Computed values

[DFT-r2SCAN] aluminum nitride: CBM effective mass = 0.32 m₀